Simulation summary

| Crystal | Symmetry | System | Theory | Result |
|---|---|---|---|---|
| H4Li2Ni | I4/mmm, #139 | - | r2SCAN meta-GGA | magnetic moment per atom 0.00 Bohr magnetons per atom |
| GeS3Sc | C2/m, #12 | - | HSE06 hybrid DFT | calculated minimum direct band gap 2.07 eV |
| phosphorus triiodide | R3, #146 | - | r²SCAN+rVV10 | energy gain from the polar distortion 85.6 meV per atom; barrier height ΔE for switching the polarization from +P to −P 85.6 meV per atom |
| barium zinc fluoride | Cmc21, #36 | - | r2SCAN meta-GGA | ε∞ 2.41; lowest optical phonon frequency at Γ 53 cm^-1; maximum phonon frequency ω_max at Γ (with NAC) 499 cm^-1; mean wavenumber of the polar vibrational modes 81 cm^-1 |
| potassium hexaiodoplatinate(IV) | Fm-3m, #225 | - | r²SCAN+rVV10 | formation energy -0.86 eV atom⁻¹ |
| PPdSr | P63/mmc, #194 | - | DFT (PBEsol) | ξ_clean 561 nm; λep⟨(ħω)²⟩ 156 meV²; Fermi-surface variation of the superconducting energy gap Δ 66 %; defect-free London length λL 50 nm; logarithmic average phonon frequency ω_log 14.3 meV |
| Pt5Al2B | I-42m | - | r2SCAN meta-GGA | rms Fermi velocity 4.32 10⁵ m/s |
| Cl2KTl | Fm-3m, #225 | - | r²SCAN+rVV10 | static εr 16.0 |
| Be2HfOs | P4/mmm, #123 | - | r2SCAN meta-GGA | D_calc 12.54 g/cm³; cohesive energy 5.72 eV atom⁻¹; DOS at the Fermi level 0.441 per eV per atom |
| TaOIBr | C2/m | temperature: 300 | r²SCAN+rVV10 | largest principal value of the lattice thermal conductivity tensor at 300 K from r²SCAN with van der Waals interactions 17.9 W/mK; minimum principal component of κph(300 K) from the BTE at the r²SCAN level 0.83 W/mK; κL,max/κL,min (r2SCAN+vdW, 300 K) 21.5; mean κ_lat at 300 K with no phonon–isotope scattering (r2SCAN phonon BTE) 10.50 W/mK; mode-averaged phonon linewidth normalized by frequency at 300 K in r2SCAN with van der Waals corrections 1.2 %; off-diagonal fraction κOD/κL at 300 K (BTE, r2SCAN) 1 % |
| ZrGe | Cmcm | element: Ge | PBEsol, harmonic | Ge RMS thermal displacement per Cartesian direction at 298 K from PBEsol 0.068 Å |
| H3RhSc | Cmcm, #63 | - | r2SCAN meta-GGA | atomic volume 8.7 Å³/atom |
| GaMgSn | F-43m, #216 | - | DFT (PBEsol) | D_calc 4.68 g/cm³; DOS at the Fermi level 0.67 per eV per atom |
| GdRbS2 | R-3m, #166 | - | time-dependent LDA | TDDFT principal electron energy-loss peak position 20.6 eV |
| LuNbO6Ti | P3, #143 | - | HSE06 hybrid DFT | calculated band gap Eg 5.06 eV |
| sodium hydrogen sulfide | P4mm, #99 | - | r²SCAN+rVV10 | electron band mass 0.45 m_0 |